Simulation summary

1. ordered MnP0.5As0.5(1 0 0) surface (space group Pmn21), 9.7-Å-thick slab: DFT-LDA net spin moment 1.02 μ_B/atom
2. Cr6N2AsP (space group I-42m): TM (remark: doubtful: the cells may be in different spin or electronic states, so their differences needn't come from the stated change) net spin moment 0.43 μ_B/atom
3. BaCaRuAlO6 (space group F-43m): GGA-PBEsol (remark: not the ground state) net spin moment 0.26 μ_B/atom
4. AgNiO2(0 0 1) surface (space group C2/c), 9.9-Å-thick slab: r²SCAN net spin moment 0.25 μ_B/atom
5. Nb3Fe (space group P4/mmm): OFR2 net spin moment 0.13 μ_B/atom
6. BaWFeP2 (space group I-4m2), (100) surface, 5.8 Å film: GGA-PBEsol net spin moment 0.33 μ_B/atom
7. BaCoS2O8 (space group C2/m): GGA-PBEsol net spin moment 0.25 μ_B/atom
8. CoPdNi4 (space group P3m1): GGA-PBEsol net spin moment 0.75 μ_B/atom
9. Ru3Co2Rh3 (space group Pmm2): r²SCAN net spin moment 0.60 μ_B/atom
10. LaNiO3 (space group R-3c): HSE net spin moment 0.20 μ_B/atom
11. FePd4Pt4 (space group C2/m): GGA-PBEsol net spin moment 0.53 μ_B/atom
12. AgCuF3 (space group Pnma): MGGAC net spin moment 0.20 μ_B/atom
13. MnAl5(10-10) surface (space group P-62m), 4.0-Å-thick slab: r²SCAN+SOC net spin moment 0.57 μ_B/atom
14. Pd2Ni (space group I4/mmm): DFT-LDA net spin moment 0.48 μ_B/atom
15. HfVGa, (100) thin film, approximately 9 Å thick, indexed in the ordered unit cell, with Si on the outermost Ga sites: r²SCAN (remark: doubtful) net spin moment 0.28 μ_B/atom
16. Co2TlSe2(1 0 1) surface (space group I4/mmm), 7.3-Å-thick slab: DFT-LDA net spin moment 0.00 μ_B/atom
17. CoPt4Cu5 (space group P-1): HSE net spin moment 0.29 μ_B/atom
18. Mg2NiO3(11-20) surface (space group P-3m1), 7.5-Å-thick slab: HSE net spin moment 0.33 μ_B/atom
19. FeCo4Al3(1 1 0) surface (space group P4/mmm), 6.0-Å-thick slab: GGA-PBEsol net spin moment 0.58 μ_B/atom
20. Fe3Pt4Ni2(1 0 0) surface (space group C2/m), 3.9-Å-thick slab: r²SCAN+rVV10 net spin moment 1.57 μ_B/atom
21. Co2PdNi3 (space group C2/m): r²SCAN net spin moment 1.06 μ_B/atom
22. Mn5Fe (space group Cmmm), (100) surface, 10.5 Å film: GGA-PBEsol (remark: doubtful: the cells may be in different spin or electronic states, so their differences needn't come from the stated change) net spin moment 0.40 μ_B/atom
23. CoV(1 1 0) surface (space group Pm-3m), 8.1-Å-thick slab: optB86b-vdW+SOC net spin moment 0.49 μ_B/atom
24. Co2NiAg (space group I4/mmm), (100) surface, 3.6 Å film: HSE net spin moment 1.25 μ_B/atom